Calculated properties

compound, space group, case, theory, remark, ionization potential (IP) [eV]
Pb2CdS3(001) surface, Cmcm, 8.7 Å thick, MS1, -, 4.7
CdGa4Bi4S(010) surface, R3m, 4.4 Å thick, HSE06, -, 4.9
Cr2O3(010) surface, Immm, 3.9 Å thick, HSE06, not the ground state, 6.0
CsCuSe(100) surface, Cmcm, 10.9 Å thick, PBEsol, -, 2.2
LiH2N, -, "Ni-on-Li substitution in a sheet, 25% Ni doping", HSE06, doubtful, 4.9
Mg2Zn3SSe4, R3m, "(11-20) surface, 4.0 Å film", EV93, -, 5.5
GaAl4PSb4(100) surface, Imm2, 4.3 Å thick, WC, -, 5.2
ordered Hg0.5Zn0.5Se(010) surface, Cm, 10.3 Å thick, HSE06, -, 6.0
Ga3Al2P4Sb(11-20) surface, R3m, 5.9 Å thick, PBEsol, -, 5.2
In2Ga3As3Sb2(010) surface, Cm, 6.4 Å thick, r2SCAN, -, 5.0
MgGaAs(100) surface, C2, 3.7 Å thick, HSE06, -, 4.4
Ca2HfO4, Pbam, "(100) surface, 5.7 Å film", HISS, -, 6.5
LiSn3BiTe5, -, "(11-20) film, about 9 Å thick (on the ordered crystal's own axes), with Pb for the outermost Sn", HSE03, -, 4.5
InP, -, "film, in (110) orientation,, about 10 Å thick, with arsenic in place of the outermost phosphorus", rMS-RPBEl, -, 4.9
Sn2Se3Te, Pm, "sheet, 1 layer", mBEEF, doubtful, 5.9
LaYBi2(11-20) surface, R-3m, 4.5 Å thick, r2SCAN+SOC, -, 4.0